Computed values

Na2LuMoO8P in Ibca, point defect V_Na by r2SCAN with HSE06 band edges → zero-phonon line for electron capture in charge state 0 4.31 eV, lattice relaxation energy for electron capture by the 0 charge state 1.47 eV, average phonon energy for electron capture in charge state 0 78 meV, lower bound on the Huang–Rhys factor S for electron capture in charge state 0 18.8, classical NMP barrier (e⁻ capture, initial charge state 0) 1.38 eV, luminescence band maximum for radiative capture of an electron by the defect with charge 0 2.84 eV
GaTeF in Pm, Co on Ga's site, site 1b at 0.14 0.5 0.52 by r2SCAN+rVV10 with HSE06 band edges → zero-phonon line for electron capture in charge state 0 2.21 eV, lattice relaxation energy for electron capture by the 0 charge state 0.49 eV, average phonon energy for electron capture in charge state 0 28 meV, lower bound on the Huang–Rhys factor S for electron capture in charge state 0 17.4, classical NMP barrier (e⁻ capture, initial charge state 0) 1.53 eV, luminescence band maximum for radiative capture of an electron by the defect with charge 0 1.73 eV